Simulation summary

amorphous InGaZnO₄ surface with 6.9 OH groups per square nanometer, reaction O-H* + Sn(tBu)(NMe2)3 → O-Sn(tBu)(NMe2)2* + HNMe2 (first ligand exchange), 1.16 nm² cell; rev-vdW-DF2//r²SCAN+rVV10 (remark: r2SCAN+rVV10 missed its lab check on barriers; a barrierless path may exist; one patch of a glass that a learned potential made); E_act (adsorbed reactants → TS): 0.39 eV; energy of the activated complex with the isolated reactants taken as zero: -1.31 eV; reverse activation energy relative to the adsorbed products: 0.78 eV; overall barrier Eb (biggest climb from any state to a downstream state, up to and including desorption): 0.57 eV
polar orthorhombic HfO₂ (space group Pca2₁, no. 29), W_Hf center, charge -3, spin 1/2, about C1 symmetry, nucleus: Hf with 7 O at 2.06 to 2.20 Å, 3.48 Å from the atom with the most spin; DD-PBE0 on HSE06 geometries (remark: the electron may be partly the host's own); Voronoi atomic spin population ρ: 0.003 electrons